Computed values

r2SCAN+rVV10 predicts that the reaction Si-O + CH3OH → Si-OCH3 + H-O of one molecule with one Si-O bond in glassy phosphosilicate network of composition Si$_{32}$P$_{4}$O$_{74}$ with 0.125 P atoms per Si (at one 1.62 Å bond picked as typical, with the attacked Si bonded to 4 O, and the leaving O to 2 Si at an angle of 131° to the bond, at the transition state) (remark: the glass is a bond-switching model) has a ν$_{imag}$ (rest of the glass frozen) of 395 cm^-1, a Si(attacked)–O(leaving) distance of 2.04 Å, a distance between the attacked Si and the O of the molecule of 1.76 Å, a distance d(O–H) between the molecule's O and the H being transferred of 1.30 Å and an O(leaving)–H(transferred) distance of 1.11 Å. r2SCAN+rVV10 predicts that the reaction W-O + HF → W-F + H-O of one molecule with one W-O bond in amorphous WO3 (at one 1.93 Å bond picked as typical, with the attacked W bonded to 6 O, and the leaving O to 2 W at an angle of 109° to the bond, at the transition state) (remark: a learned potential made the glass; its cells are open ones, with large voids; the attacked bond doesn't fully break) has a ν$_{imag}$ (rest of the glass frozen) of 392 cm^-1, a W(attacked)–O(leaving) distance of 2.07 Å, a distance between the attacked W and the F of the molecule of 2.25 Å, a distance d(F–H) between the molecule's F and the H being transferred of 1.08 Å and an O(leaving)–H(transferred) distance of 1.28 Å.